Simulation summary

Task: estimate the PBEsol result for La$_4$Se$_3$S$_3$ in Pmc2$_1$.
Answer: lowest ω$_{opt}$(Γ) (< 0 if imaginary) 44.88 cm⁻¹

Task: estimate the r2SCAN result for ScAl3N4 in R3m (-0.75% biaxial strain in the (0001) plane) (remark: without LO-TO splitting).
Answer: highest phonon wavenumber at q = 0 (without LO–TO splitting) 839 cm⁻¹

Task: estimate the HISS result for CoSnSi in P2$_1$/m.
Answer: calculated energy gap 0.0 eV

Q: What does SCAN+rVV10 give for BaMg$_4$Ga$_2$Si in P4/mmm?
A: The calculated energy gap is 0.0 eV.

Q: What does PBEsol give for GeSn$_9$ in R3m (+1.5% biaxial strain in the (0001) plane)?
A: The V/N is 34 A^3/atom.

Q: What does r2SCAN give for AlIn$_3$P$_2$AsSb in P1 (+1% uniaxial strain along [010]) (remark: without LO-TO splitting)?
A: The highest phonon wavenumber at q = 0 (without LO–TO splitting) is 403 cm⁻¹.

Q: What does PET-OMat-S (machine-learned potential) give for InTi$_2$Mo in P4/mmm?
A: The formation energy per atom is -0.3 eV per atom.

Task: estimate the SCAN result for NbPtCu$_2$ in P4/mmm.
Answer: calculated energy gap 0.0 eV

Q: What does HSE06 give for Cr3Si-type Nb$_3$Rh (+0.75% biaxial strain in the (001) plane)?
A: The calculated energy gap is 0.0 eV.
In experiments on unstrained Nb3Rh (A15, Pm-3n), the band gap is 0 eV (a metal, no gap).

Q: What does SG4 give for PtZnSi in F$\bar{4}$3m?
A: The formation energy per atom is -0.4 eV per atom.

Task: estimate the r2SCAN result for SrAlInSnO$_6$ in R3.
Answer: static dielectric constant ε$_0$ 12

Q: What does HSE06 give for LaHf$_2$Al$_4$ in I4/mmm?
A: The lowest ω$_{opt}$(Γ) (< 0 if imaginary) is 62.23 cm⁻¹.